When MgLaPdSi2 [F222] is calculated with PET-OMAD-S (machine-learned potential), the volume is 18.8 Å³ per atom.
We ran HSE12s on trigonal Bi2Mn2Eu [P-3m1] (remark: not the ground state) and found that its bulk modulus is 38 GPa.
When tetragonal Ga3La2Ba [P4/mmm] (on the lattice of CaLa2Ga3) is calculated with HSE06, the density of states within about 0.2 eV of the Fermi level is 0.503 states/eV per atom.
We ran PBEsol on SrZnC2O6 [R-3] (+1.5% biaxial strain in the (10-10) plane, other dimensions held) and found that its energy relative to the unstrained cell is 3.110 meV/atom and its mean in-plane stress, positive in tension is 2.777 GPa.
We ran rVV10 on monoclinic Zn3Cd3Te5Se [Cm] and found that its volume is 31.3 Å³ per atom.
We ran PBEsol on LiSb3O4F2 [Amm2] and found that its theoretical band gap is 2.53 eV.
We ran optB86b-vdW on orthorhombic In2AlCo4Ge [Pmmm] (remark: doubtful: it includes the strain energy of another functional's geometry) and found that its energy of formation is -0.04 eV per atom.
When rhombohedral ordered In0.6Al0.4As [R3m] is calculated with DD-r2SCANH, the theoretical smallest direct gap is 1.141 eV.